Computed values

Calculations on Th₃C₂O (Immm) with anisotropic Eliashberg theory in r2SCAN yield a superconducting temperature by anisotropic Eliashberg theory in r2SCAN of 3.8 K.
Calculations on Ac₄Ir₂Cl (R3̄m) with Eliashberg theory (on r2SCAN's linear response, with PBEsol's spin-orbit correction) yield a Sommerfeld coefficient γ in r2SCAN, with any correction for spin-orbit coupling of 13.83 mJ/(mol K²), a superconducting temperature by anisotropic Eliashberg theory in r2SCAN, with any correction for spin-orbit coupling of 0.0 K, an electron-phonon coupling λ in r2SCAN, with any correction for spin-orbit coupling of 0.38, a superconducting temperature by isotropic Eliashberg theory in r2SCAN, with any correction for spin-orbit coupling of 0.0 K, a product of λ and the phonons' mean square energy of 32 meV² and a logarithmic mean energy of the phonons that couple in r2SCAN, with any correction for spin-orbit coupling of 8.0 meV.
With r²SCAN, we obtain for MgHg₂Te₃ (Cc) a lattice thermal conductivity along a at 300 K by the Boltzmann equation in r2SCAN of 0.58 W/(m K), a lattice thermal conductivity along b at 300 K by the Boltzmann equation in r2SCAN of 0.46 W/(m K), a lattice thermal conductivity along c at 300 K by the Boltzmann equation in r2SCAN of 0.62 W/(m K), a free path beyond which half of the heat is carried at 300 K by the Boltzmann equation in r2SCAN of 46.4 nm, a mean lattice thermal conductivity with one isotope of each element at 300 K by the Boltzmann equation in r2SCAN of 0.55 W/(m K) and a share of the heat-carrying phonons' scattering that is by four-phonon collisions at 300 K by the Boltzmann equation in r2SCAN of 30.7 %.
Calculations on Ba₃Cu₄As₄ (Immm) with r²SCAN yield a volume of 22.0 Å³ per atom.
With r2SCAN+rVV10, we obtain for CaZnSn₂As₄ (I4̄) an energy of formation of -0.35 eV per atom.
With r²SCAN, we obtain for Fe7Co (Im-3m) a density of 8.09 g/cm³, an energy above competing phases of 8 meV/atom, a cohesive energy of 4.73 eV/atom and a states at Fermi level of 0.74 per eV per atom.
With r²SCAN, we obtain for YFe₂Ge₂ (I4/mmm) a density of 6.89 g/cm³, an energy above competing phases of -27 meV/atom, a cohesive energy of 4.72 eV/atom and a states at Fermi level of 0.32 per eV per atom.
With HSE, we obtain for pyrochlore dysprosium stannate (remark: 4f levels left out) a calculated least direct gap of 4.60 eV and a calculated band gap with spin-orbit coupling of 4.58 eV.
With r2SCAN, with independent particles, we obtain for MnNi₁₅Ge₄ (P4/mmm) (gap: HSE06) a thickness for an optical density of 3 at 193 nm of 52 nm, a film's refractive index n at 193 nm of 1.59 and a film's extinction coefficient k at 193 nm of 2.09.
Calculations on Tl2SnP2S6 (P-3m1) with r2SCAN with spin-orbit coupling yield a spin splitting at the valence edge in r2SCAN of 0.000 meV, a linear coefficient of the valence edge's spin splitting in r2SCAN of 0.00 eV Å, a share of Rashba's pattern in the valence edge's spins in r2SCAN of 0.00 %, a spin splitting at the conduction edge in r2SCAN of 0.000 meV and a linear coefficient of the conduction edge's spin splitting in r2SCAN of 0.00 eV Å.
With HSE06, on the structure from r2SCAN+U, of the electrons alone, at long wavelengths, we obtain for Li5Fe5Cr2O12 (C2) a birefringence of 0.169 and a refractive index of 2.292.
With phonons at Γ and the response to a field (r2SCAN+rVV10), we obtain for SbAsTe₃ (C2/m) (temperature: 900, carriers: electrons, doping: 19) a static permittivity, as AMSET was given it of 99.6 and a polar phonon's effective energy of 15 meV.
Calculations on Bi2Te3-type indium(III) telluride (R3̄m) with r2SCAN+rVV10 yield a bulk modulus of 35 GPa.
With r²SCAN, we obtain for CaCdSeS (P3m1) a bulk modulus of 40 GPa.
Calculations on In₈Se (I4/mmm) with HSE yield a calculated band gap of 0.00 eV.
With r²SCAN, we obtain for Ca₂LaAgF₈ (I4/mmm) a lattice thermal conductivity in its best direction at 300 K by the Boltzmann equation in r2SCAN of 2.88 W/(m K).